the reaction Ti(CH3)2Cp2* → Ti(cyclo[CCHCHCHCH])(CH3)2(Cp)* + H* on Si/Ti-terminated C54-TiSi2(131) (axes a < b < c) was studied in RPBE//rev-vdW-DF2, where its activation barrier relative to the adsorbed reactant equals 1.07 eV and its transition-state energy referenced to the vapor-phase reactant equals 0.63 eV. Within r2SCAN, a C–P defect pair (C$_{Si}$–P$_{Si}$) in 3C-carborundum (3C polytype, charge +1, Cs symmetry, local vibrational mode: the 2nd highest of 6, mostly of atoms other than the defect's C and P, in a phonon gap) (remark: its lab check passed, but had no case like this) is found to have a ¹²C→¹³C isotope shift of the harmonic frequency for the defect's C atom of -1.0 cm⁻¹. Hf on Al's site next to Ti on Al's site in wurtzite AlN (space group P63mc) (charge +1, spin 1/2, about Cs symmetry, nucleus: Al with 4 N at 1.86 to 1.89 Å, 3.24 Å from the atom with the most spin, mean of 2 alike) was studied in HSE06 (remark: the isotropic part lacks core polarization), where its ²⁷Al isotropic hyperfine coupling constant equals 4.33 MHz and its b(²⁷Al) = (A$_∥$ − A$_{iso}$)/2 equals 0.72 MHz. Within r2SCAN, Os on the Mg site in B1 magnesium monoxide (total magnetic moment 2 μB for q = +2 and 1 μB for q = +1) (remark: from an extrapolated curve; such barriers missed their lab check, and real ones can be far lower) is found to have a height of the crossing point above the initial-state minimum in the configuration coordinate diagram, electron capture at q = +2 of 1.81 eV. Within LAK ΔSCF on r2SCAN geometries, an In atom (with a share of the trapped electrons; neighbours O at 2.15, 2.26, 2.27, 2.31 and 2.49 Å; nearest metal Zn at 2.87 Å; 2.91 Å from the defect) at interstitial H (charge -1; as a hydroxyl; nearest metals Zn at 2.3 Å, Zn at 2.4 Å, In at 2.5 Å, Zn at 2.7 Å and Ga at 2.8 Å) in non-crystalline In–Ga–Zn oxide with [In]:[Ga]:[Zn] = 5:1:3 (remark: not checked against measurements; a learned potential made the glass; the structure isn't a minimum in HSE06; it may ionize in a larger cell; metals trap two of the electrons, and in HSE06 such forms are almost never as stable as charge +1; includes a lasting rearrangement of the glass; without the cell's charged background, about 0.2 eV higher per unit of positive charge) is found to have an In 3d BE shift vs. mean In BE of the defect-free film of -0.57 eV. Within r2SCAN on r2SCAN+rVV10 geometries, an N atom (in C10H30N5Ta; bonded to 2 C and Ta, and to Hf of the surface; N-C 1.47 Å, N-Ta 2.32 Å, N-surface Hf 2.16 Å) of reacted Ta(NMe2)5 (split into C8H24N4Ta (on Hf and O) and C2H6N (on Hf)) on bare monoclinic HfO2(001) (coverage 0.95 per nm²) (remark: the surface is metastable, as it has a lower form; includes a rearrangement of the slab; other products may be lower) is found to have a Bader charge on N in the ground state of -1.31 e, a Bader charge of N with the core hole (hole charge included) of -1.22 e and a Bader electrons gained by the adsorbate upon core-hole creation (overestimates the charge transfer) of 0.22. Within r2SCAN+rVV10, the reaction Ge-O + NH3 → Ge-NH2 + H-O of one molecule with one Ge-O bond in vitreous GeO$_2$ (single bond chosen as typical (1.76 Å), attacked Ge with O neighbours at 1.74/1.75/1.76/1.77 Å, leaving O linked to 2 Ge at 126° to the bond) (remark: not checked against measurements; a learned potential made the glass; other bonds change too) is found to have an energy of the unreacted molecule adjacent to the bond vs. the isolated molecule and guest-free glass of -1.02 eV. Within LAK on r2SCAN geometries, an O atom (bonded to 2 Ga and 1 Zn; 3.56 Å from the defect) at an O vacancy holding one H (charge +1; as H on metal; the missing O was bonded to 1 Ga and 3 Zn; nearest metals Zn at 1.9 Å, Zn at 1.9 Å, Ga at 2.4 Å, Zn at 3.0 Å and Ga at 3.4 Å) in non-crystalline In–Ga–Zn oxide with [In]:[Ga]:[Zn] = 1:3:2 (remark: such values missed their lab check; a learned potential made the glass) is found to have a ¹⁷O NMR quadrupolar coupling parameter C_Q of -4.08 MHz.